Simulation summary

[DFT (r2SCAN)] GaN, Cu atom occupying a Ga lattice site (Cu_Ga), net spin 3 μB at charge +1 and 2 μB at charge 0 (remark: such values missed their lab check): lattice relaxation energy in charge state +1, starting from the relaxed structure of charge state 0 = 0.29 eV, dimensionless Huang–Rhys coupling constant S for the defect relaxing in charge state +1 from its charge 0 geometry = 6.3, energy of the effective phonon mode at charge +1, 1D configuration coordinate for the +1/0 transition = 31 meV, lattice relaxation energy in charge state 0, starting from the relaxed structure of charge state +1 = 0.31 eV, dimensionless Huang–Rhys coupling constant S for the defect relaxing in charge state 0 from its charge +1 geometry = 6.5, energy of the effective phonon mode at charge 0, 1D configuration coordinate for the +1/0 transition = 33 meV
[rev-vdW-DF2] an adatom of H on the Se face on free-standing monolayer MoSSe (Janus 2H): equilibrium charge state at midgap = 0.00 e
[DFT (r2SCAN)] 1T-CoTe₂, r2SCAN structure (remark: without dispersion, so weakly bound layers or chains may lie too far apart): ⟨vF⟩ = 6.35 ×10⁵ m/s
[HSE06 on r2SCAN+rVV10 geometries] N in place of O at the 180° domain wall on (010) in polar orthorhombic (Pca21) Hf0.5Zr0.5O2, with the tetragonal pattern reversed and the polar layers in register, which is locally Pbca, cations ordered in planes that alternate along c, at +1% biaxial strain across the polar axis, charge -1, defect at (0.25, 0.25, 0.25) of the non-polar parent's cell, 4-fold O site, one defect per 53 Å² of wall, wall moving with oxygen crossing the cation plane (remark: not checked against measurements): total barrier to moving the same area of domain wall with no defect present = 0.897 eV
[ωB97M-V//r2SCAN+rVV10] hydroxylated monoclinic HfO2(-111), with 2.3 terminal OH and 2.3 bridging OH per nm², reaction O-H* + SiMe3(OEt) → O-SiMe3* + EtOH (first ligand exchange), 1.31 nm² cell (remark: not checked against measurements; other bonds change too): E_rxn (separated products vs. separated reactants) = -0.36 eV, pre-desorption reaction energy, from separated reactants to adsorbed products = -1.34 eV, desorption energy of the gas-phase product = 0.98 eV
[PBEsol on rescaled r2SCAN geometries] cubic Ta in No. 229, unsupported (110) film with a thickness of 3.98 nm, made, 17 atomic layers, 300 K, current along [001] (remark: not checked against measurements): ballistic conductance per unit width G/W = 88.2 G₀/nm, ballistic Landauer conductance per cross-sectional area G/A = 1.73 ×10¹⁵ S/m², Sharvin conductance per unit area relative to the bulk value = 0.936, conductivity relative to bulk at the same constant relaxation time = 0.864
[ωB97M-V//ωB97X-D3(BJ)] reaction HNSi(g) + e⁻ → NH(g) + Si⁻(g), parent molecule: iminosilylene (remark: not checked against measurements): thermochemical threshold Eth(0 K) = 5.32 eV
[hybrid DFT (HSE06)] γ-InSe, interstitial K atom (Kᵢ) (remark: this charge state isn't settled): minimum K–Se interatomic distance in charge state +1 = 2.95 Å
[LAK on r2SCAN geometries] amorphous InGaZnO4, O atom (neighbours Zn at 1.89 Å (which has 4 O), Zn at 1.91 Å (3 O), In at 2.07 Å (5 O); 2.46 Å from the defect) at an O vacancy (charge 0; the missing O was bonded to 1 In, 1 Ga and 1 Zn; nearest metals In at 1.4 Å, Ga at 1.6 Å, Zn at 2.3 Å, Zn at 2.8 Å and Zn at 3.0 Å) (remark: such values missed their lab check; a learned potential made the glass): ¹⁷O QCC (C_Q) = 3.51 MHz, electric field gradient asymmetry parameter = 0.35
[RPBE on rescaled rev-vdW-DF2 geometries] Cu in place of one Si atom 0.6 Å below the Co/Si-terminated CoSi(100) surface (remark: the same calculation in rev-vdW-DF2 missed its lab check on pure metals): energy of segregation from the corresponding site 4.4 Å deep to this site (negative if favorable) = -0.10 eV
[LC-ωPBE-D3(BJ)/SMD//B3LYP-D4 with no outer waters] the aqueous conversion of [Ce(HO2)(OH)(H2O)5]⁺ (distorted dodecahedral, doublet, ligand bound by 1 O and 1 OH, protonated at coordinated O) to [Ce(HO2)(OH)(H2O)3]⁺ (trigonal prismatic, doublet, ligand bound by 1 O and 1 OH, protonated at coordinated O), balanced by liquid water; ligand, in any protonation state: peroxide (remark: not checked against measurements): standard free energy change ΔG° at 25 °C = -10.0 kJ mol⁻¹
[DFT (r2SCAN)] one additional H atom incorporated in an amorphous MoN matrix, in one cell, at the most stable site, with nearby atoms N 1.03, N 2.16, Mo 2.34 Å away, without zero-point energy (remark: not checked against measurements; a learned potential made the glass): incorporation energy per atom at the most stable site (H₂ gas reference) = -0.36 eV